Simulation summary

compound, symmetry, system, theory, result
tetragonal RuNiGe2, "P4/mmm, tetragonal", under +3.6% shear between [110] and [001], GGA-PBEsol, mean distance to the closest neighbouring atom 2.497 Å; shortest Ge nearest-neighbour distance 2.472 Å; distance from germanium to the furthest atom in its first coordination sphere 3.009 Å
tetragonal WMoO6, "P4mm, tetragonal", "under biaxial strain of +2.4% in the (001) plane, other dimensions fixed", GGA-PBE, mean distance to the closest neighbouring atom 1.843 Å; shortest Mo nearest-neighbour distance 1.716 Å; distance from molybdenum to the furthest atom in its first coordination sphere 1.945 Å